Calculated properties

RPBE//rev-vdW-DF2 predicts that the reaction CH3OH* → CH3O* + H* on Ru(10-15) precovered with 1.8 PhEt per nm² (1.69 nm² cell, PhEt: ethylbenzene) has a reverse activation barrier from the separately adsorbed products of 1.10 eV.